Calculated properties

formula & method & result \\
\hline
AlAs$_{0.875}$P$_{0.125}$/GaAs$_{0.8125}$P$_{0.1875}$ heterostructure grown on GaAs(001) & HSE06 + spin-orbit coupling & ΔE$_{c}$ (GaAs$_{0.8125}$P$_{0.1875}$ relative to AlAs$_{0.875}$P$_{0.125}$) 0.061 eV; ΔE$_{v}$ (AlAs$_{0.875}$P$_{0.125}$ relative to GaAs$_{0.8125}$P$_{0.1875}$) -0.575 eV; theoretical band gap of AlAs$_{0.875}$P$_{0.125}$ 1.974 eV; theoretical band gap of GaAs$_{0.8125}$P$_{0.1875}$ 1.459 eV \\
gallium antimonide/In$_{0.125}$Al$_{0.875}$Sb heterostructure grown on InAs(001) & HSE06 + spin-orbit coupling & ΔE$_{c}$ (In$_{0.125}$Al$_{0.875}$Sb relative to GaSb) 0.372 eV; ΔE$_{v}$ (GaSb relative to In$_{0.125}$Al$_{0.875}$Sb) 0.333 eV; theoretical band gap of GaSb 0.610 eV; theoretical band gap of In$_{0.125}$Al$_{0.875}$Sb 1.315 eV \\